{"compound": "one Cl atom replacing one O atom in a-InGaZnO₄", "system": "nearest neighbors of the original O atom: Zn (1.97 Å), Ga (2.01 Å), In (2.11 Å), In (2.54 Å)", "method": "r2SCAN meta-GGA", "remark": "a learned potential made the glass; not checked against measurements; one site in one model; in a larger cell the conduction band may take its electrons; includes a lasting rearrangement of the glass", "(+1/-1) thermodynamic transition level below the conduction band edge [eV]": -0.96}
{"compound": "dried non-crystalline SiO₂ with strained, surface-exposed Si and free OH at an areal density of 1.4 nm⁻²", "system": "O atom (in CHO2; bonded to C; accepting an H bond from O) of reacted HCOOH (split into CHO2 (on Si) and H (on O)), at a coverage of 0.69/nm²", "method": "r2SCAN ΔSCF on r2SCAN+rVV10 geometries", "remark": "its lab check passed, but had no case like this; one small patch, and a learned potential made the glass; the surface is metastable, as it has a lower form; other products may be lower", "O 1s core-level binding energy (CLBE, from the surface's pre-adsorption vacuum level, aligned to one measured peak) [eV]": 538.79, "XPS chemical shift of O 1s from the substrate component [eV]": 0.62, "O 1s XPS shift due to initial-state effects, measured from the substrate's own peak [eV]": 0.35, "final-state component of the O 1s CLS (referenced to the substrate line) [eV]": 0.27}